Relaxed structures from a DFT study of the reaction O-H* + O-TaCl4* → (O)2TaCl3* + HCl (later ligand exchange; following O-H* + TaCl5 → O-TaCl4* + HCl; the grafted Ta is bonded to one O and two OH of the surface) on hydroxylated α-Al2O3(0001), with 15.3 bridging OH per nm²

They can include metastable forms and reference structures, such as a clean host or a free molecule. Learned potentials proposed many of the starting structures, and made any amorphous part.

A slab (Al49Cl4H20O84Ta), relaxed in r2SCAN+rVV10 with the first 35 atoms held:
158
Lattice="12.5758 0 0 -6.2879 10.891 0 0 0 22.5" pbc="T T F"
Al 0.001 0 6
Al 8.085 1.556 6
Al 3.594 3.112 6
Al -0.897 4.668 6
Al 7.187 6.224 6
Al 2.696 7.78 6
Al -1.796 9.335 6
O 11.002 0.59 6.137
O 1.299 1.069 6.137
O 3.871 1.453 6.137
O 6.511 2.146 6.137
O 9.383 2.625 6.137
O -0.621 3.009 6.137
O 2.019 3.702 6.137
O 4.892 4.181 6.137
O 7.464 4.565 6.137
O -2.472 5.258 6.137
O 0.401 5.737 6.137
O 2.972 6.121 6.137
O 5.612 6.814 6.137
O -4.091 7.293 6.137
O -1.519 7.677 6.137
O 1.121 8.369 6.137
O 3.994 8.848 6.137
O 6.565 9.233 6.137
O -3.37 9.925 6.137
O -0.498 10.404 6.137
O 2.074 10.789 6.137
Al 5.391 1.038 7.002
Al 0.899 2.594 7.002
Al 8.984 4.149 7.002
Al 4.492 5.705 7.002
Al 0.001 7.261 7.002
Al -4.491 8.817 7.002
Al 3.594 10.373 7.002
Al 2.695 0.515 7.281
Al 10.777 2.073 7.282
Al 6.292 3.629 7.281
Al 1.797 5.19 7.275
Al -2.696 6.744 7.281
Al 5.392 8.299 7.281
Al 0.898 9.857 7.282
O 4.274 0.069 8.285
O 6.786 0.561 8.282
O 9.596 0.934 8.281
O -0.217 1.623 8.285
O 2.295 2.115 8.279
O 5.107 2.49 8.281
O 7.871 3.174 8.285
O 10.387 3.663 8.28
O 0.613 4.044 8.283
O 3.378 4.731 8.278
O 5.892 5.222 8.278
O 8.703 5.596 8.278
O -1.113 6.29 8.276
O 1.401 6.784 8.277
O 4.211 7.155 8.271
O 6.973 7.843 8.276
O -3.093 8.341 8.274
O -0.285 8.715 8.28
O 2.474 9.404 8.278
O 4.991 9.896 8.276
O -4.778 10.269 8.277
Al 3.599 3.108 9.135
Al -0.906 4.667 9.142
Al 2.702 7.791 9.147
Al 8.086 1.553 9.165
Al 7.196 6.221 9.154
Al -1.802 9.336 9.161
Al 6.284 10.885 9.156
Al 5.39 1.034 9.622
Al 0.889 2.577 9.602
Al 8.98 4.141 9.622
Al 4.515 5.709 9.596
Al -0.011 7.283 9.602
Al -4.495 8.814 9.612
Al 3.587 10.377 9.622
O 2.982 6.349 10.432
O 5.81 6.698 10.447
O -1.53 7.904 10.45
O 8.354 0.123 10.468
O 11.183 0.48 10.475
O 1.102 0.958 10.467
O 3.854 1.683 10.466
O 6.687 2.038 10.478
O 9.206 2.52 10.484
O -0.59 3.232 10.507
O 2.202 3.605 10.451
O 4.693 4.082 10.48
O 7.46 4.783 10.468
O -2.274 5.137 10.455
O 0.22 5.636 10.451
O 8.305 7.181 10.459
O 1.306 8.241 10.476
O 3.802 8.737 10.451
O 6.557 9.447 10.458
O -3.192 9.813 10.466
O -0.688 10.296 10.475
Al 1.819 5.225 11.231
Al 2.677 0.508 11.391
Al 10.787 2.07 11.436
Al 6.293 3.628 11.419
Al -2.693 6.742 11.381
Al 5.388 8.277 11.389
Al 0.898 9.854 11.409
Al 8.062 1.574 11.745
Al 3.585 3.12 11.697
Al -0.903 4.694 11.715
Al 7.174 6.237 11.727
Al 2.674 7.799 11.737
Al -1.819 9.365 11.744
Al 6.244 10.862 11.727
O 2.341 2.076 12.546
O 4.222 7.306 12.501
O 4.034 0.01 12.615
O 6.921 0.444 12.601
O 9.599 1.114 12.585
O 5.08 2.67 12.59
O 7.65 3.098 12.634
O -1.972 3.567 12.627
O 0.751 4.32 12.642
O 3.167 4.69 12.634
O 6.01 5.124 12.583
H 3.957 5.276 12.643
O 8.72 5.755 12.557
O -1.296 6.228 12.561
H -0.617 6.921 12.595
O 6.765 7.753 12.615
O -2.944 8.222 12.604
O -0.272 8.862 12.556
O 2.259 9.307 12.614
O 5.108 9.743 12.586
O -4.775 10.447 12.564
H 4.785 0.624 12.679
O -0.465 1.451 12.678
H 1.112 3.409 12.675
H 8.385 3.732 12.675
O 1.61 6.57 12.654
H 7.517 8.367 12.656
H 3.023 9.904 12.683
H 0.362 1.906 12.854
H 7.209 0.174 13.476
H 9.775 1.315 13.504
H 2.563 1.974 13.485
H 5.196 2.881 13.517
H -1.672 3.418 13.53
H 6.243 4.925 13.493
H 8.906 5.951 13.476
H 4.375 7.333 13.45
H -2.613 7.965 13.468
H -0.018 8.87 13.484
H 5.392 9.476 13.462
H -4.574 10.603 13.487
Ta 1.692 5.53 14.242
Cl 2.28 3.335 15.209
Cl 3.804 6.047 15.231
Cl -0.38 4.937 15.25
Cl 1.137 7.586 15.324

A slab (Al49Cl4H20O84Ta), relaxed in r2SCAN+rVV10 with the first 35 atoms held:
158
Lattice="12.5758 0 0 -6.2879 10.891 0 0 0 22.5" pbc="T T F"
Al 0.001 0 6
Al 8.085 1.556 6
Al 3.594 3.112 6
Al -0.897 4.668 6
Al 7.187 6.224 6
Al 2.696 7.78 6
Al -1.796 9.335 6
O 11.002 0.59 6.137
O 1.299 1.069 6.137
O 3.871 1.453 6.137
O 6.511 2.146 6.137
O 9.383 2.625 6.137
O -0.621 3.009 6.137
O 2.019 3.702 6.137
O 4.892 4.181 6.137
O 7.464 4.565 6.137
O -2.472 5.258 6.137
O 0.401 5.737 6.137
O 2.972 6.121 6.137
O 5.612 6.814 6.137
O -4.091 7.293 6.137
O -1.519 7.677 6.137
O 1.121 8.369 6.137
O 3.994 8.848 6.137
O 6.565 9.233 6.137
O -3.37 9.925 6.137
O -0.498 10.404 6.137
O 2.074 10.788 6.137
Al 5.39 1.038 7.002
Al 0.899 2.594 7.002
Al 8.984 4.149 7.002
Al 4.492 5.705 7.002
Al 0.001 7.261 7.002
Al -4.49 8.817 7.002
Al 3.594 10.373 7.002
Al 2.695 0.517 7.281
Al 10.779 2.074 7.282
Al 6.292 3.63 7.282
Al 1.796 5.187 7.277
Al -2.696 6.742 7.281
Al 5.393 8.3 7.28
Al 0.899 9.858 7.281
O 4.279 0.067 8.283
O 6.788 0.559 8.283
O 9.597 0.933 8.28
O -0.215 1.625 8.283
O 2.297 2.118 8.276
O 5.11 2.491 8.28
O 7.869 3.174 8.284
O 10.383 3.664 8.279
O 0.612 4.05 8.284
O 3.377 4.732 8.28
O 5.888 5.222 8.279
O 8.699 5.596 8.278
O -1.115 6.291 8.279
O 1.399 6.785 8.279
O 4.208 7.155 8.272
O 6.972 7.843 8.275
O -3.09 8.337 8.275
O -0.284 8.714 8.284
O 2.475 9.404 8.279
O 4.994 9.898 8.275
O -4.773 10.268 8.273
Al 3.6 3.106 9.138
Al 2.7 7.788 9.138
Al 8.088 1.555 9.162
Al -0.912 4.665 9.151
Al 7.19 6.221 9.155
Al -1.803 9.336 9.156
Al -6.283 10.889 9.156
Al 5.393 1.032 9.621
Al 0.889 2.58 9.61
Al 8.972 4.142 9.625
Al 4.508 5.706 9.602
Al -0.014 7.283 9.6
Al -4.492 8.815 9.61
Al 3.602 10.385 9.615
O 2.973 6.345 10.442
O 5.804 6.703 10.448
O 3.821 8.74 10.443
O 8.366 0.123 10.465
O 11.191 0.485 10.469
O 1.118 0.955 10.454
O 3.862 1.676 10.456
O 6.688 2.032 10.481
O 9.204 2.52 10.481
O -0.595 3.246 10.493
O 2.197 3.605 10.457
O 4.68 4.083 10.488
O 7.446 4.779 10.467
O -2.283 5.135 10.46
O 0.202 5.654 10.459
O 8.295 7.178 10.453
O -1.525 7.896 10.468
O 1.31 8.244 10.485
O 6.57 9.456 10.456
O -3.181 9.81 10.46
O -0.673 10.286 10.478
Al 1.782 5.215 11.238
Al 2.695 0.503 11.402
Al 10.794 2.076 11.431
Al 6.28 3.624 11.425
Al -2.725 6.723 11.379
Al 5.42 8.3 11.396
Al 0.922 9.856 11.39
Al 12.558 0.009 11.729
Al 8.068 1.579 11.74
Al 3.561 3.108 11.7
Al -0.9 4.69 11.74
Al 7.145 6.233 11.731
Al 2.752 7.818 11.707
Al -1.81 9.34 11.726
O 2.399 2.014 12.543
O 8.676 5.741 12.55
O 4.261 7.311 12.502
O 6.934 0.425 12.606
O 9.604 1.111 12.589
O -0.415 1.518 12.628
O 5.072 2.678 12.585
O 7.644 3.093 12.636
O -1.982 3.555 12.632
O 3.111 4.707 12.64
O 5.99 5.119 12.596
O -1.409 6.18 12.604
O 6.779 7.765 12.611
O -2.961 8.221 12.582
H 7.538 8.37 12.643
O -0.256 8.807 12.6
O 2.282 9.31 12.605
O 5.129 9.774 12.583
O -4.763 10.433 12.569
O -2.214 10.859 12.62
H 4.809 0.6 12.677
H 0.357 2.096 12.717
H 8.378 3.728 12.677
O 0.708 4.414 12.664
H 3.897 5.296 12.716
O 1.64 6.667 12.67
H 3.027 9.931 12.683
H 0.857 7.237 12.787
H -0.848 6.915 12.863
H 7.281 0.184 13.469
H 9.778 1.357 13.498
H 2.621 1.888 13.474
H 5.161 2.874 13.52
H -1.626 3.365 13.511
H 6.261 4.904 13.492
H 8.9 5.902 13.466
H 4.343 7.338 13.461
H -2.737 8.005 13.489
H -0.129 9.112 13.503
H 5.413 9.502 13.459
H -4.6 10.666 13.483
Ta 1.59 5.004 14.24
Cl 2.957 3.267 15.229
Cl 3.389 6.339 15.208
Cl 0.265 6.73 15.21
Cl -0.064 3.684 15.359

A slab (Al49Cl4H20O84Ta), relaxed in r2SCAN+rVV10 with the first 35 atoms held:
158
Lattice="12.5758 0 0 -6.2879 10.891 0 0 0 22.5" pbc="T T F"
Al 0.001 0 6
Al 8.085 1.556 6
Al 3.594 3.112 6
Al -0.897 4.668 6
Al 7.187 6.224 6
Al 2.696 7.78 6
Al -1.796 9.335 6
O 11.002 0.59 6.137
O 1.299 1.069 6.137
O 3.871 1.453 6.137
O 6.511 2.146 6.137
O 9.383 2.625 6.137
O -0.621 3.009 6.137
O 2.019 3.702 6.137
O 4.892 4.181 6.137
O 7.464 4.565 6.137
O -2.472 5.258 6.137
O 0.401 5.737 6.137
O 2.972 6.121 6.137
O 5.612 6.814 6.137
O -4.091 7.293 6.137
O -1.519 7.677 6.137
O 1.121 8.369 6.137
O 3.994 8.848 6.137
O 6.565 9.233 6.137
O -3.37 9.925 6.137
O -0.498 10.404 6.137
O 2.074 10.789 6.137
Al 5.391 1.038 7.002
Al 0.899 2.594 7.002
Al 8.984 4.149 7.002
Al 4.492 5.705 7.002
Al 0.001 7.261 7.002
Al -4.491 8.817 7.002
Al 3.594 10.373 7.002
Al 2.695 0.516 7.281
Al 10.779 2.073 7.282
Al 6.292 3.63 7.282
Al 1.796 5.187 7.275
Al -2.696 6.744 7.281
Al 5.393 8.299 7.281
Al 0.899 9.857 7.281
O 4.277 0.069 8.281
O 6.789 0.563 8.281
O 9.598 0.934 8.28
O -0.215 1.621 8.283
O 2.297 2.117 8.277
O 5.11 2.493 8.28
O 7.871 3.176 8.285
O 10.384 3.666 8.28
O 0.613 4.045 8.28
O 3.377 4.731 8.28
O 5.89 5.222 8.281
O 8.701 5.597 8.281
O -1.117 6.291 8.275
O 1.399 6.785 8.277
O 4.208 7.154 8.274
O 6.973 7.841 8.277
O -3.092 8.339 8.275
O -0.285 8.714 8.281
O 2.475 9.404 8.279
O 4.992 9.894 8.276
O -4.775 10.266 8.274
Al 3.601 3.106 9.137
Al -0.907 4.667 9.14
Al 2.698 7.788 9.143
Al 8.088 1.556 9.162
Al 7.193 6.221 9.155
Al -1.803 9.339 9.157
Al 6.291 10.883 9.155
Al 5.394 1.036 9.62
Al 0.891 2.572 9.606
Al 8.978 4.146 9.625
Al 4.506 5.708 9.601
Al -0.017 7.284 9.601
Al -4.489 8.813 9.615
Al 3.595 10.38 9.617
O 0.201 5.635 10.437
O 2.97 6.344 10.442
O 8.363 0.128 10.465
O 11.19 0.477 10.468
O 1.117 0.95 10.456
O 3.863 1.679 10.456
O 6.69 2.041 10.479
O 9.208 2.523 10.482
O -0.599 3.232 10.486
O 2.196 3.601 10.458
O 4.68 4.086 10.49
O 7.455 4.785 10.473
O -2.281 5.138 10.47
O 5.804 6.702 10.451
O 8.305 7.18 10.467
O -1.529 7.9 10.46
O 1.307 8.247 10.478
O 3.81 8.737 10.45
O 6.566 9.448 10.46
O -3.181 9.81 10.464
O -0.676 10.295 10.468
Al 1.778 5.212 11.227
Al 2.697 0.501 11.401
Al 10.793 2.061 11.426
Al 6.282 3.63 11.426
Al -2.697 6.736 11.4
Al 5.4 8.289 11.397
Al 0.913 9.867 11.402
Al 8.07 1.588 11.741
Al 3.563 3.109 11.7
Al -0.9 4.654 11.716
Al 7.159 6.239 11.725
Al 2.708 7.817 11.72
Al -1.794 9.344 11.73
Al 6.27 10.887 11.727
O 2.401 2.014 12.549
O -1.283 6.205 12.528
O 4.227 7.298 12.51
O 6.933 0.454 12.603
O 9.606 1.108 12.586
O -0.413 1.507 12.626
O 5.074 2.689 12.585
O 7.651 3.103 12.637
O -1.974 3.541 12.643
O 3.106 4.714 12.642
O 6.003 5.127 12.597
O 8.691 5.765 12.587
O 1.566 6.642 12.634
H 0.675 7.055 12.645
O 6.768 7.761 12.618
O -2.938 8.222 12.602
H 7.51 8.388 12.646
O -0.241 8.867 12.565
O 2.279 9.319 12.613
O 5.124 9.765 12.586
O -4.764 10.426 12.572
O -2.22 10.866 12.618
H 4.812 0.597 12.677
H 0.363 2.08 12.711
H 8.385 3.737 12.689
O 0.703 4.371 12.658
H 3.88 5.32 12.709
H 3.034 9.929 12.677
H 7.255 0.198 13.471
H 9.778 1.35 13.497
H 2.645 1.872 13.472
H 5.162 2.88 13.521
H -1.593 3.315 13.502
H 6.278 4.899 13.488
H 8.778 6.029 13.504
H -1.28 6.279 13.488
H 4.315 7.364 13.466
H -2.686 8.074 13.515
H -0.081 9.04 13.494
H 5.411 9.498 13.462
H -4.605 10.672 13.484
Ta 1.579 4.983 14.219
Cl 3.013 3.312 15.222
Cl 3.256 6.421 15.217
Cl 0.123 6.663 15.18
Cl -0.025 3.613 15.357

A slab (Al49Cl3H19O84Ta), relaxed in r2SCAN+rVV10 with the first 35 atoms held:
156
Lattice="12.5758 0 0 -6.2879 10.891 0 0 0 22.5" pbc="T T F"
Al 0.001 0 6
Al 8.085 1.556 6
Al 3.594 3.112 6
Al -0.897 4.668 6
Al 7.187 6.224 6
Al 2.696 7.78 6
Al -1.796 9.335 6
O 11.002 0.59 6.137
O 1.299 1.069 6.137
O 3.871 1.453 6.137
O 6.511 2.146 6.137
O 9.383 2.625 6.137
O -0.621 3.009 6.137
O 2.019 3.702 6.137
O 4.892 4.181 6.137
O 7.464 4.565 6.137
O -2.472 5.258 6.137
O 0.401 5.737 6.137
O 2.972 6.121 6.137
O 5.612 6.814 6.137
O -4.091 7.293 6.137
O -1.519 7.677 6.137
O 1.121 8.369 6.137
O 3.994 8.848 6.137
O 6.565 9.233 6.137
O -3.37 9.925 6.137
O -0.498 10.404 6.137
O 2.074 10.789 6.137
Al 5.391 1.038 7.002
Al 0.899 2.594 7.002
Al 8.984 4.149 7.002
Al 4.492 5.705 7.002
Al 0.001 7.261 7.002
Al -4.491 8.817 7.002
Al 3.594 10.373 7.002
Al 2.694 0.516 7.28
Al 10.778 2.073 7.281
Al 6.292 3.63 7.28
Al 1.796 5.188 7.276
Al -2.696 6.744 7.281
Al 5.392 8.3 7.282
Al 0.9 9.857 7.281
O 4.277 0.067 8.28
O 6.789 0.56 8.28
O 9.597 0.934 8.28
O -0.216 1.623 8.283
O 2.296 2.116 8.275
O 5.11 2.49 8.278
O 7.87 3.176 8.283
O 10.383 3.665 8.277
O 0.613 4.048 8.282
O 3.378 4.731 8.28
O 5.89 5.223 8.279
O 8.701 5.597 8.278
O -1.113 6.29 8.279
O 1.401 6.785 8.281
O 4.207 7.154 8.278
O 6.971 7.844 8.276
O -3.092 8.339 8.274
O -0.283 8.715 8.28
O 2.475 9.404 8.28
O 4.991 9.895 8.278
O -4.776 10.268 8.275
Al 3.601 3.104 9.135
Al -0.91 4.663 9.147
Al 8.088 1.554 9.159
Al 7.192 6.224 9.153
Al 2.7 7.792 9.153
Al -1.802 9.337 9.155
Al 6.289 10.885 9.158
Al 5.394 1.032 9.618
Al 0.889 2.575 9.606
Al 8.977 4.146 9.619
Al 4.51 5.707 9.602
Al -0.01 7.286 9.601
Al -4.496 8.818 9.612
Al 3.593 10.378 9.62
O 8.361 0.123 10.467
O 11.187 0.485 10.471
O 1.112 0.954 10.457
O 3.863 1.674 10.455
O 6.694 2.036 10.473
O 9.205 2.523 10.476
O -0.599 3.245 10.485
O 2.203 3.594 10.45
O 4.69 4.078 10.481
O 7.456 4.785 10.466
O -2.28 5.138 10.459
O 0.215 5.647 10.457
O 2.972 6.337 10.452
O 5.804 6.702 10.452
O 8.299 7.183 10.456
O -1.527 7.904 10.452
O 1.308 8.244 10.483
O 3.803 8.738 10.459
O 6.561 9.454 10.461
O -3.187 9.812 10.463
O -0.68 10.294 10.47
Al 1.794 5.193 11.214
Al 2.689 0.503 11.405
Al 10.791 2.081 11.413
Al 6.293 3.628 11.409
Al -2.705 6.738 11.376
Al 5.396 8.297 11.397
Al 0.905 9.854 11.401
Al 12.551 0.012 11.733
Al 8.068 1.578 11.736
Al 3.582 3.09 11.699
Al -0.897 4.699 11.733
Al 7.16 6.243 11.726
Al 2.685 7.802 11.749
Al -1.817 9.353 11.728
O 2.404 2.018 12.533
O 4.238 7.317 12.511
O 6.934 0.443 12.607
O 9.61 1.119 12.58
O -0.414 1.538 12.629
O 5.101 2.662 12.572
O 7.655 3.1 12.631
O -1.992 3.572 12.632
O 3.175 4.653 12.642
O 6.006 5.122 12.593
O 8.702 5.755 12.556
O -1.331 6.235 12.571
H -0.65 6.925 12.621
O 6.769 7.765 12.617
O -2.956 8.224 12.592
O -0.272 8.851 12.566
O 2.267 9.319 12.627
O 5.124 9.779 12.593
O -4.772 10.436 12.571
O -2.227 10.87 12.62
H 4.801 0.604 12.674
H 0.361 2.119 12.678
H 8.393 3.732 12.669
O 0.672 4.356 12.682
H 3.951 5.26 12.657
O 1.65 6.637 12.716
H 7.522 8.377 12.653
H 3.029 9.922 12.674
H 7.281 0.175 13.462
H 9.776 1.343 13.495
H 2.518 1.932 13.486
H 5.245 2.839 13.502
H -1.62 3.311 13.479
H 6.298 4.894 13.479
H 8.888 5.971 13.47
H 4.357 7.347 13.465
H -2.626 7.963 13.455
H -0.094 9.045 13.487
H 5.424 9.497 13.46
H -4.589 10.654 13.486
Ta 1.598 5.303 14.042
Cl 1.982 3.277 15.292
Cl 3.413 6.289 15.277
Cl -0.066 6.084 15.428

A slab (Al49Cl3H19O84Ta), relaxed in r2SCAN+rVV10 with the first 35 atoms held:
156
Lattice="12.5758 0 0 -6.2879 10.891 0 0 0 22.5" pbc="T T F"
Al 0.001 0 6
Al 8.085 1.556 6
Al 3.594 3.112 6
Al -0.897 4.668 6
Al 7.187 6.224 6
Al 2.696 7.78 6
Al -1.796 9.335 6
O 11.002 0.59 6.137
O 1.299 1.069 6.137
O 3.871 1.453 6.137
O 6.511 2.146 6.137
O 9.383 2.625 6.137
O -0.621 3.009 6.137
O 2.019 3.702 6.137
O 4.892 4.181 6.137
O 7.464 4.565 6.137
O -2.472 5.258 6.137
O 0.401 5.737 6.137
O 2.972 6.121 6.137
O 5.612 6.814 6.137
O -4.091 7.293 6.137
O -1.519 7.677 6.137
O 1.121 8.369 6.137
O 3.994 8.848 6.137
O 6.565 9.233 6.137
O -3.37 9.925 6.137
O -0.498 10.404 6.137
O 2.074 10.789 6.137
Al 5.391 1.038 7.002
Al 0.899 2.594 7.002
Al 8.984 4.149 7.002
Al 4.492 5.705 7.002
Al 0.001 7.261 7.002
Al -4.491 8.817 7.002
Al 3.594 10.373 7.002
Al 2.696 0.517 7.282
Al 10.778 2.073 7.281
Al 6.291 3.63 7.282
Al 1.797 5.186 7.275
Al -2.697 6.744 7.281
Al 5.393 8.298 7.281
Al 0.899 9.858 7.281
O 4.277 0.069 8.282
O 6.79 0.562 8.279
O 9.598 0.933 8.278
O -0.216 1.62 8.282
O 2.297 2.116 8.28
O 5.109 2.492 8.278
O 7.87 3.177 8.281
O 10.383 3.666 8.277
O 0.612 4.044 8.282
O 3.373 4.73 8.283
O 5.889 5.224 8.28
O 8.701 5.598 8.279
O -1.115 6.291 8.279
O 1.399 6.783 8.281
O 4.204 7.154 8.274
O 6.975 7.844 8.275
O -3.089 8.339 8.275
O -0.283 8.713 8.281
O 2.475 9.403 8.279
O 4.992 9.893 8.277
O -4.773 10.268 8.275
Al 3.605 3.104 9.143
Al -0.912 4.664 9.141
Al 2.697 7.79 9.142
Al 8.087 1.557 9.16
Al 7.193 6.224 9.159
Al -1.8 9.34 9.156
Al 6.292 10.88 9.155
Al 5.397 1.039 9.622
Al 0.884 2.57 9.603
Al 8.972 4.148 9.623
Al 4.509 5.708 9.603
Al -0.015 7.282 9.602
Al -4.487 8.813 9.614
Al 3.594 10.379 9.615
O 0.205 5.631 10.447
O 5.802 6.716 10.441
O 8.363 0.126 10.463
O 11.189 0.477 10.469
O 1.115 0.953 10.459
O 3.87 1.683 10.465
O 6.687 2.044 10.477
O 9.206 2.52 10.469
O -0.609 3.231 10.482
O 2.186 3.588 10.466
O 4.671 4.085 10.481
O 7.457 4.787 10.466
O -2.283 5.142 10.467
O 2.971 6.338 10.454
O 8.307 7.183 10.465
O -1.524 7.9 10.464
O 1.309 8.244 10.48
O 3.811 8.736 10.452
O 6.568 9.456 10.457
O -3.177 9.811 10.462
O -0.672 10.294 10.468
Al 1.786 5.192 11.204
Al 2.703 0.501 11.393
Al 10.781 2.062 11.412
Al 6.276 3.647 11.437
Al -2.702 6.742 11.405
Al 5.408 8.298 11.391
Al 0.919 9.864 11.401
Al 12.558 0.008 11.728
Al 8.063 1.595 11.733
Al 3.57 3.124 11.72
Al -0.921 4.659 11.717
Al 7.161 6.231 11.734
Al 2.717 7.805 11.72
Al -1.79 9.345 11.73
O -1.275 6.226 12.531
O 4.241 7.304 12.524
O 6.938 0.449 12.601
O 9.602 1.105 12.576
O -0.415 1.526 12.631
O 2.415 1.995 12.556
O 5.076 2.703 12.616
O 7.644 3.102 12.62
O -2.017 3.545 12.633
O 6.034 5.121 12.602
O 8.699 5.767 12.578
O 1.551 6.65 12.637
H 0.641 7.027 12.645
O 6.773 7.77 12.606
O -2.943 8.231 12.599
H 7.522 8.388 12.631
O -0.24 8.868 12.579
O 2.286 9.309 12.615
O 5.129 9.774 12.589
O -4.764 10.427 12.565
O -2.214 10.867 12.622
H 4.812 0.605 12.687
H 0.365 2.099 12.681
H 8.357 3.753 12.711
O 0.593 4.337 12.716
O 3.072 4.643 12.686
H 5.147 5.504 12.661
H 3.041 9.919 12.675
H 7.274 0.212 13.468
H 9.761 1.347 13.488
H 2.688 1.785 13.454
H 5.273 3.077 13.479
H -1.626 3.283 13.471
H 8.727 5.981 13.512
H -1.328 6.186 13.492
H 4.314 7.39 13.48
H -2.687 8.059 13.506
H -0.097 9.131 13.49
H 5.439 9.489 13.452
H -4.596 10.649 13.481
Ta 1.791 4.97 14.03
Cl -0.082 5.876 15.295
Cl 3.221 6.393 15.303
Cl 2.067 3.132 15.419

A slab (Al49Cl3H19O84Ta), relaxed in r2SCAN+rVV10 with the first 35 atoms held:
156
Lattice="12.5758 0 0 -6.2879 10.891 0 0 0 22.5" pbc="T T F"
Al 0.001 0 6
Al 8.085 1.556 6
Al 3.594 3.112 6
Al -0.897 4.668 6
Al 7.187 6.224 6
Al 2.696 7.78 6
Al -1.796 9.335 6
O 11.002 0.59 6.137
O 1.299 1.069 6.137
O 3.871 1.453 6.137
O 6.511 2.146 6.137
O 9.383 2.625 6.137
O -0.621 3.009 6.137
O 2.019 3.702 6.137
O 4.892 4.181 6.137
O 7.464 4.565 6.137
O -2.472 5.258 6.137
O 0.401 5.737 6.137
O 2.972 6.121 6.137
O 5.612 6.814 6.137
O -4.091 7.293 6.137
O -1.519 7.677 6.137
O 1.121 8.369 6.137
O 3.994 8.848 6.137
O 6.565 9.233 6.137
O -3.37 9.925 6.137
O -0.498 10.404 6.137
O 2.074 10.789 6.137
Al 5.391 1.038 7.002
Al 0.899 2.594 7.002
Al 8.984 4.149 7.002
Al 4.492 5.705 7.002
Al 0.001 7.261 7.002
Al -4.491 8.817 7.002
Al 3.594 10.373 7.002
Al 2.695 0.517 7.281
Al 10.778 2.072 7.281
Al 6.291 3.63 7.281
Al 1.797 5.187 7.277
Al -2.696 6.745 7.28
Al 5.391 8.299 7.282
Al 0.9 9.857 7.281
O 4.278 0.07 8.281
O 6.789 0.563 8.28
O 9.598 0.935 8.279
O -0.216 1.62 8.282
O 2.297 2.115 8.279
O 5.11 2.493 8.279
O 7.869 3.177 8.284
O 10.382 3.666 8.278
O 0.612 4.044 8.281
O 3.375 4.729 8.284
O 5.89 5.222 8.28
O 8.7 5.598 8.277
O -1.116 6.291 8.277
O 1.4 6.783 8.281
O 4.205 7.152 8.278
O 6.973 7.843 8.275
O -3.089 8.34 8.273
O -0.283 8.714 8.28
O 2.474 9.404 8.278
O 4.992 9.894 8.275
O -4.774 10.267 8.275
Al 3.603 3.102 9.143
Al -0.91 4.665 9.139
Al 7.191 6.224 9.148
Al 8.088 1.556 9.16
Al 2.697 7.791 9.152
Al -1.799 9.34 9.153
Al 6.29 10.881 9.16
Al 5.396 1.04 9.621
Al 0.884 2.568 9.604
Al 8.975 4.147 9.62
Al 4.505 5.708 9.607
Al -0.01 7.282 9.601
Al -4.489 8.819 9.613
Al 3.594 10.377 9.617
O 0.201 5.63 10.442
O 5.808 6.705 10.448
O 3.805 8.737 10.447
O 8.362 0.13 10.462
O 11.188 0.478 10.469
O 1.114 0.952 10.46
O 3.87 1.685 10.461
O 6.689 2.046 10.481
O 9.201 2.524 10.476
O -0.612 3.23 10.479
O 2.189 3.589 10.463
O 4.681 4.087 10.489
O 7.459 4.79 10.471
O -2.286 5.142 10.466
O 2.967 6.327 10.459
O 8.315 7.184 10.455
O -1.521 7.903 10.459
O 1.31 8.239 10.482
O 6.566 9.453 10.457
O -3.176 9.812 10.461
O -0.67 10.297 10.468
Al 1.774 5.188 11.215
Al 2.703 0.505 11.392
Al 10.782 2.06 11.411
Al 6.281 3.647 11.42
Al -2.69 6.746 11.394
Al 5.399 8.296 11.402
Al 0.925 9.858 11.396
Al 12.555 0 11.739
Al 8.061 1.592 11.737
Al 3.569 3.137 11.721
Al -0.921 4.657 11.716
Al 7.181 6.256 11.71
Al 2.73 7.795 11.742
Al -1.787 9.348 11.724
O 2.419 1.998 12.549
O -1.276 6.227 12.524
O 6.94 0.449 12.611
O 9.6 1.11 12.577
O -0.418 1.526 12.631
O 5.086 2.699 12.594
O 7.643 3.113 12.636
O -2.024 3.546 12.629
O 6.007 5.166 12.585
O 8.702 5.776 12.588
O 1.55 6.646 12.645
O 4.25 7.372 12.564
O 6.795 7.777 12.597
O -2.935 8.232 12.599
H 7.533 8.408 12.62
O -0.24 8.87 12.577
O 2.284 9.312 12.608
O 5.115 9.774 12.576
O -4.76 10.43 12.564
O -2.211 10.868 12.619
H 4.821 0.599 12.669
H 0.359 2.105 12.678
H 8.384 3.739 12.691
O 0.592 4.336 12.699
O 3.064 4.644 12.692
H 4.504 6.455 12.74
H 0.644 7.03 12.65
H 3.052 9.906 12.674
H 5.323 9.421 13.445
H 7.306 0.185 13.459
H 9.775 1.329 13.492
H 2.652 1.794 13.458
H 5.249 2.898 13.516
H -1.635 3.289 13.47
H 6.259 4.96 13.488
H 8.763 6.084 13.494
H -1.318 6.184 13.487
H -2.648 8.063 13.498
H -0.096 9.136 13.487
H -4.597 10.63 13.486
Ta 1.785 4.961 14.041
Cl -0.121 5.843 15.285
Cl 3.194 6.319 15.338
Cl 2.016 3.083 15.397
